Computed values

Formula	Space group	Functional	Wavelength (dip in reflectance) [nm]	Reflectance (dip in reflectance) [%]
Ti4InGaN2	P-6m2	r2SCAN	740	51
SrZnGa2Al	I-4m2	r2SCAN	440	53
Rh3Sr2Sb	P6_3/mmc, No. 194	r2SCAN	410	44
Sn3Ir2RuMg3	P-62m, No. 189	r2SCAN	410	33
InPd4Sr2As3	P-4m2, No. 115	r2SCAN	440	22
TlPdGd	P-62m, No. 189	r2SCAN	510	46
Ru4CaB4	P4_2/n, No. 86	r2SCAN	660	46
Ga3NiSr	Cmcm, No. 63	r2SCAN	440	45
SnPtPr	Pnma, No. 62	r2SCAN	410	39
rock-salt LaTe	Fm-3m	r²SCAN+rVV10	480	10
Ru6ZrSc5	Immm, No. 71	r2SCAN	700	32
AlPt6Hf	P4/mmm, No. 123	r2SCAN	520	54
Ca2Ge2Sb	P4/mbm, No. 127	r²SCAN+rVV10	410	45
ZnCuPtMg3Y3	P-6, No. 174	r2SCAN	580	61
Ga6Y2Ba	P6/mmm, No. 191	r2SCAN	510	39
Ca2Ni3ZnAs4	P-4m2	r2SCAN	570	29
HT-PdYbSb	-	r2SCAN	600	33
In3RhLa3Si2	P-62m, No. 189	r2SCAN	540	49
InPd2Se3	P-3m1, No. 164	r2SCAN	630	52
InZn2RhSc4	R-3m, No. 166	r2SCAN	480	41
TiIrCu	Cmcm	r2SCAN	480	51
Au2Pd3Sc	Cmmm, No. 65	r2SCAN	460	51
Ir5Zr4Mg	P4/mmm, No. 123	r2SCAN	460	41
Hg2Ba	P6/mmm, No. 191	r2SCAN	440	36
Mg2Ca6O	Fm-3m, No. 225	r2SCAN	630	60
HfNb15	Pm-3m	r2SCAN	570	51
Nb4SrO6	P4/mmm, No. 123	r2SCAN	740	40
GaPdTi6N2	Fm-3m, No. 225	r2SCAN	420	37
Sc2Cu3Al	P63/mmc	r2SCAN	600	56
AuGeAs2	I-42d	r2SCAN	460	34
IrCoFe6	Cmmm, No. 65	r2SCAN	410	51
SnZn5Sc2	Cmcm, No. 63	r2SCAN	500	48